Calculations on Zn7HgSe7Te (space group P3m1) (-2% uniaxial strain along [0001]) with HSE06 yield a computed smallest direct gap of 1.267 eV, an energy relative to the unstrained cell of 3.115 meV/atom and a uniaxial stress, positive in tension of -1.891 GPa.
Calculations on Sc2V2AsP3O16 (space group Cm) (no spin) with PBEsol yield a volume of 11.2 Å³ per atom.
With r²SCAN, we obtain for Al<sub>3</sub>NiRu (space group P3m1, no. 156) a formation energy of -0.55 eV per atom.
Calculations on VSe (space group P6<sub>3</sub>/mmc, no. 194) ((0001)-plane biaxial strain: +2%) with r²SCAN (remark: not the ground state) yield a strain normal to the (0001) plane of -1.422 %.
Calculations on CoPtCu<sub>5</sub> (space group R3m, no. 160) ((0001)-plane biaxial strain: -1.2%) with r²SCAN yield a lattice constant a of 2.560 Å, a lattice constant c of 44.36 Å, a density of 11.31 g/cm³, a mean distance to the nearest neighbour of 2.530 Å, a shortest distance from Co to its first shell of neighbours of 2.543 Å and a longest distance from Co to its first shell of neighbours of 2.560 Å.
Calculations on Co<sub>3</sub>CuNi<sub>2</sub> (space group P3m1, no. 156) with N12 yield a density of states within about 0.2 eV of the Fermi level of 1.052 states/eV per atom, a spin polarisation near the Fermi level of -70.20 % and a largest spin moment on one atom of 1.574 μB.
Calculations on Y<sub>6</sub>AgIn<sub>5</sub> (space group Cmmm, no. 65) (uniaxial strain ∥ [001]: +1.6%) with r²SCAN yield a longest distance from Y to its first shell of neighbours of 3.833 Å.
With PBEsol, we obtain for LaSb (space group P6<sub>3</sub>/mmc, no. 194) an energy relative to the Pm-3m structure of 74.79 meV/atom.
With PBEsol, we obtain for Hf3Si3N8 (space group R3) (+1.5% biaxial strain in the (0001) plane) a volume of 11.8 Å³ per atom.
With SevenNet-0 (machine-learned potential), we obtain for LiRuO<sub>3</sub> (space group P2<sub>1</sub>/m, no. 11) a shear modulus (Hill average) of 19.81 GPa, a Young's modulus (Hill average) of 54.01 GPa, a Poisson's ratio (Hill average) of 0.363, a longitudinal speed of sound in a polycrystal of 4.703 km/s, a transverse speed of sound in a polycrystal of 2.179 km/s and an elastic Debye temperature of 315.5 K.
With SevenNet-l3i5 (machine-learned potential), we obtain for BaMg<sub>2</sub>LaNi (space group P4/mmm, no. 123) (remark: without LO-TO splitting) a highest zone-center phonon of 190 cm⁻¹.
With r²SCAN, we obtain for CsNaTlBi (space group R3m, no. 160) a volume of 42.1 Å³ per atom.